DFT (r2SCAN) gives MgRe2N4 (P-3m1, trigonal) a B0 of 129 GPa.

DFT (r2SCAN) gives La2MgO4 (Cmce, orthorhombic) a B0 of 129 GPa.

DFT (r2SCAN) predicts that Na3Bi2O6 (C2, monoclinic) has a B0 of 53 GPa.

DFT (r2SCAN) gives Ta3Co4Be7B (Fm-3m) a B0 of 217 GPa.

r2SCAN+rVV10 predicts that BiScO4 (P-1) has a B0 of 160 GPa.

DFT (r2SCAN) predicts that Ni3Pt2Te (P4/nmm, tetragonal) has a B0 of 57 GPa.

DFT (r2SCAN) gives SrZn2(AsO4)2 (P21/c, monoclinic) a B0 of 63 GPa.

r2SCAN+rVV10 gives ordered Bi2Te0.5Se2.5 (P2/m, monoclinic) a B0 of 33 GPa.